Computed values

crystal  case  functional  remark  result
reaction Ni(tmeda)* → Ni* + tmeda* on Ni-terminated δ-Ni2Si(100) (axes b < a < c)  tmeda: tetramethylethylenediamine  harmonic transition-state theory on r2SCAN+rVV10//rev-vdW-DF2  the same calculation in rev-vdW-DF2 missed its lab check on barriers  log10 of the forward rate constant in s⁻¹ at 200 °C 3.2; log10 of the forward rate constant in s⁻¹ at 300 °C 5.1; log10 of the forward rate constant in s⁻¹ at 400 °C 6.3; log10 of the reverse rate constant in s⁻¹ at 300 °C, per site at unit coverages 6.2
bare (110) face of tungsten  reaction Hf(NMe2)4 → C8H23HfN4* + H* (by C-H scission; Hf(NMe2)4 = tetrakis(dimethylamido)hafnium) at a full inhibitor layer of trichloro(propyl)silane (bound by Si(nPr)Cl3 → SiC3H7* + 3 Cl*; 1.3 per nm²), 1.48 nm² cell, gas at 10 Pa  transition-state theory on optB88-vdW//r2SCAN+rVV10  not checked against measurements; the inhibitors move aside, over an unknown barrier; with estimated vibrations  log10 of the forward rate constant from the adsorbed state (s⁻¹) at 250 °C 4.3
P21/c monoclinic phase of HfO2 with La dopants at 6.25% of cation sites and charge-neutralizing O vacancies at 1.56% of sites  stress-free, one quasi-random Hf30La2O63 cell  HSE06 on r2SCAN+rVV10 geometries  not checked against measurements  E − E_Pca2_1 -39.8 meV per formula unit
slab model of the orthorhombic Pca21 ZrO2 (110) surface (free-standing, 8 cation layers)  polar axis c, with 1 × (O replaced by 2 Cl) on each face per 37 Å² cell  r2SCAN+rVV10  not checked against measurements; the k-mesh can miss a band edge  IP (average of both sides) 8.34 eV; electron affinity averaged over both surfaces 4.41 eV; calculated band gap (counting any surface states) 3.94 eV
gaseous HfCl4(AsH3)⁺  doublet, cation of: (arsine)tetrachlorohafnium  ωB97X-D3(BJ)  -  max. Hirshfeld spin on any one Cl atom 0.10; Hirshfeld spin population on the arsine ligand 0.68
α-cristobalite SiO2(101) with 4.9 Q3 silanols (single Si-OH) per nm²  reaction O-MoCl4* + NH3 → O-MoCl3(NH2)* + HCl (co-reactant's ligand exchange; following O-H* + MoCl5 → O-MoCl4* + HCl; the grafted Mo is bonded to one O of the surface), 1.63 nm² cell  transition-state theory on r2SCAN+rVV10  this method missed its lab check on barriers; the products lie above the transition state  log10(rate/s⁻¹) per free site from the gas at 1 Torr, 400 °C 2.7; log10 of the surface reaction rate constant in s⁻¹, starting from the adsorbed state, at 100 °C -5.2; log10 of the surface reaction rate constant in s⁻¹, starting from the adsorbed state, at 200 °C -1.1; log10 of the surface reaction rate constant in s⁻¹, starting from the adsorbed state, at 300 °C 1.5; log10 of the surface reaction rate constant in s⁻¹, starting from the adsorbed state, at 400 °C 3.4
silicon (100) surface in the 2×1 reconstruction with one hydrogen atom bonded to each dimer atom  surface Si atom (bonded to H and 2 Si, and to Cl of the adsorbate; level with the adsorbate-free surface's top heavy atom) beside reacted InCl3 (inserted into a surface Si-Si bond), coverage 0.85 per nm²  PBEsol ΔSCF on r2SCAN+rVV10 geometries  its lab check passed, but had no case like this; other products may be lower  Si 2p3/2 XPS peak position on a binding-energy scale zeroed at the adsorbate-free surface's vacuum level and calibrated with one measured line 105.12 eV; EB(Si 2p3/2) − EB(substrate Si 2p3/2) 1.13 eV
polar orthorhombic (Pca21) HfO2 with Mg on 9.38% of the cation sites and compensating vacancies on 4.69% of the O sites  stress-free, one quasi-random Hf29Mg3O61 cell, single domain, axis 1 the long one and 3 along the polarization as counted from fluorite  r2SCAN+rVV10  not checked against measurements; uncertain, as one strain is very soft; functionals disagree widely  piezoelectric strain constant d33 -2.0 pm/V
non-crystalline InGaZnO4 formed by cooling at 3 kelvin per picosecond  O atom (bonded to 2 In and 1 Ga; 2.89 Å from the defect) at an O vacancy holding two H (charge +2; as one H on metal and a hydroxyl; the missing O was bonded to 2 In and 1 Zn; nearest metals In at 2.1 Å, Zn at 2.1 Å, In at 2.2 Å, Ga at 2.9 Å and Zn at 3.4 Å)  DFT-r2SCAN  not checked against measurements; a learned potential made the glass; without the cell's charged background, about 0.2 eV higher per unit of positive charge; with the core hole its sign may differ  O 1s XPS binding energy shift (initial-state approximation) referenced to the mean of all O sites in the defect-free film -0.03 eV; change in the atom's initial-state O 1s binding energy on introducing the defect 0.18 eV
C2H4 on p(2×1)-O/Mo(110), 0.5 ML O in threefold hollows  coverage 0.89 per nm², intact  vdW-DF2  not checked against measurements; a bond of the surface opens  energy of adsorption, negative when adsorption is favorable -0.32 eV
cobalt cluster containing 2 atoms, supported on ruthenium(0001)  lowest form found, unreacted with the surface  RPBE  the same calculation in r2SCAN+rVV10 missed its lab check  binding energy per atom relative to isolated adatoms (positive = bound) 0.06 eV; dissociation energy for loss of one atom as an isolated adatom 0.13 eV; E_form per atom (vs. bulk metal) 0.75 eV; average energy per atom needed to remove all atoms of the cluster from the surface to vacuum as free atoms 3.60 eV
aluminum nitride AlN  magnesium substituting for aluminum next to a missing nitrogen atom (MgAl–VN), in its lowest form at each charge  DD-r2SCAN  not checked against measurements  (+/0) level relative to the valence band maximum 1.97 eV; pressure dependence of the (+1/0) level above EV, d(ET − EV)/dP -24 meV/GPa; d(EC − ET)/dp, +1/0 level 68 meV/GPa
formerly bare TiN(100) after exchanging 1.4 N per nm² for O at 2 O per N  0.71 nm² cell  r2SCAN+rVV10  a rebuilt layer, which a real surface needn't reach  work function 4.08 eV; change in work function from the unmodified surface 1.28 eV
amorphous In-Ga-Zn oxide (In:Ga:Zn = 2:1:1)  O atom (bonded to 1 In and 3 Zn; 3.09 Å from the defect) at an O vacancy holding one H (charge +1; as H on metal; the missing O was bonded to 3 In and 1 Zn; nearest metals Zn at 1.9 Å, In at 2.2 Å, In at 2.4 Å, In at 2.6 Å and In at 3.5 Å)  DFT-r2SCAN  not checked against measurements; a learned potential made the glass; without the cell's charged background, about 0.2 eV higher per unit of positive charge; with the core hole its sign may differ  O 1s XPS binding energy shift (initial-state approximation) referenced to the mean of all O sites in the defect-free film 0.22 eV; change in the atom's initial-state O 1s binding energy on introducing the defect -0.28 eV
reaction C6H6* → CHCHCHCHCHCH* on Co(0001)  -  r2SCAN+rVV10//rev-vdW-DF2  not checked against measurements  energy of reaction with all species adsorbed separately 0.68 eV
the reaction AlH(CH3)2Cl* → AlH(CH3)Cl* + CH3* on Al-terminated RuAl(100)  -  harmonic transition-state theory on optB88-vdW//rev-vdW-DF2  the same calculation in rev-vdW-DF2 missed its lab check on barriers; a lower path, on which other bonds change too, may exist  log10 of the forward rate constant in s⁻¹ at 200 °C 0.8; log10 of the forward rate constant in s⁻¹ at 300 °C 3.2; log10 of the forward rate constant in s⁻¹ at 400 °C 4.8; log10 of the reverse rate constant in s⁻¹ at 300 °C, per site at unit coverages 1.2
amorphous Si3N4, surface groups: 4.3 NH2/nm² + 4.3 NH/nm²  trichloro(cyclopentadienyl)hafnium adsorbed, 1.16 nm² cell  ωB97M-V//r2SCAN+rVV10  not checked against measurements; one patch of a glass that a learned potential made; the slab has a lower form  molecular ΔE_ads (negative for binding) -1.64 eV
rocksalt-structured ZnO with 25% of its cation sites taken by Na and 25% by Ga  stress-free, one quasi-random Zn24Na12Ga12O48 cell  r2SCAN+rVV10  -  average effective coordination number of Zn 5.5; mean bond length at Zn sites 2.117 Å; average effective coordination number of Ga 5.6; mean bond length at Ga sites 2.006 Å; average effective coordination number of Na 5.9; mean bond length at Na sites 2.274 Å
β-Ga2O3:F (C2/m) with [F] = 3.2×10²¹ cm⁻³ (5.56% of the O sites)  periodic array of neutral dopants, site beside 3 Ga (1 of them tetrahedral), at the undoped r2SCAN lattice, site symmetry m, no spin-orbit coupling  HSE06 on r2SCAN geometries  not checked against measurements  calculated band gap Eg of the undoped host 4.151 eV
Sb dissolved interstitially in amorphous silicon nitride SiN:H with 20% H  charge -1, mean over cells' lowest sites  DFT-r2SCAN  this method missed its lab check; the glass is a bond-switching model; the guest binds to a flaw of the glass in some cells  nearest-neighbor distance of Sb 1.90 Å
cluster of 5 Ta atoms on the bare monoclinic HfO2(-111) surface  unreacted with the surface  DFT-PBEsol  the same calculation in r2SCAN+rVV10 missed its lab check  energy of the heaped or upright form less the flat-lying form -1.07 eV
atomic N adsorbed on Si-terminated hexagonal MoSi2(10-11)  -  rev-vdW-DF2  -  shortest interfacial N–Si bond, adsorbate N to surface Si 1.77 Å; shortest interfacial N–Mo bond, adsorbate N to surface Mo 2.11 Å
protonolysis reaction NbF5(g) + HI(g) → NbF4I(g) + HF(g)  -  CCSD(T)//ωB97X-D3(BJ)  the same calculation in ωB97M-V missed its lab check on transition metals' reaction enthalpies  enthalpy change from reactants to products at 298 K 35.9 kJ/mol
rock salt AlN with Li on 4.17% of the cation sites and V on 4.17% of the cation sites  stress-free, one quasi-random Al44Li2V2N48 cell  DFT-PBEsol  the same calculation in HSE06 missed its lab check  calculated band gap (counting any defect levels) 0.57 eV